When the Be<sub>Ga</sub>–H<sub>i</sub> complex in zinc-blende GaAs in F-43m (charge 0) is calculated with DFT (r2SCAN), the q<sub>Bader</sub>(As) for one atom 2.4 Å from the defect center is -0.22 e, the mean Bader charge per atom for 3 As atoms lying 2.5 Å from the defect center is -0.98 e, the mean Bader charge per atom for 3 Ga atoms lying 3.8 Å from the defect center is 0.66 e, the mean Bader charge per atom for 4 Ga atoms lying 4.0 Å from the defect center is 0.67 e and the mean Bader charge per atom for 3 Ga atoms lying 4.3 Å from the defect center is 0.66 e.